{"formula": "Ba2N (dibarium nitride)", "sg": "R-3m, no. 166", "case": "(11-20) facet, 10.1 Å thin film", "xc": "r2SCAN+D3(BJ)+SOC", "remark": "doubtful: it includes the strain energy of another functional's geometry", "specific surface energy [J m-2]": 0.42}
{"formula": "BaYCu2O5", "sg": "P4/mmm, no. 123", "case": "point defect Co_Cu, substituted fraction x = 1/8", "xc": "GGA-PBEsol", "density of states within about 0.4 eV of the Fermi energy [states/eV per atom]": 0.451, "maximum site-projected spin moment [Bohr magnetons]": 1.194}
{"formula": "(11-20) AlBN2 surface", "sg": "R3m, no. 160", "case": "4.3 Å thin film", "xc": "r²SCAN", "specific surface energy [J m-2]": 1.82}
{"formula": "K2TaNbO6", "sg": "P4/mmm, no. 123", "case": "neutral point defect H_i, 30 atoms per supercell, pure elements as reference", "xc": "GGA-PBE", "formation energy [eV]": 0.67}